(101) face of alpha-cristobalite SiO2 carrying 4.9 hydroxyls per square nanometre as single silanols, C atom (in C4H12NO3Si; bonded to 3 H and C; one of 3 alike) of the adsorbed product of the step O-SiH2(NHtBu)* + O3 → O-SiH(NHtBu)(OOOH)* (earlier: SiH2(NHtBu)2 binds at O-H and loses NHtBu as tBuNH2), adsorbed at a surface density of 0.61 × 10¹⁴ per cm² | PBEsol ΔSCF on r²SCAN+rVV10 geometries (remark: not checked against measurements; the product may have lower forms) | core-level C 1s binding-energy shift (relative to C bonded to 3 H and C in gaseous SiH2(NHtBu)2) 0.04 eV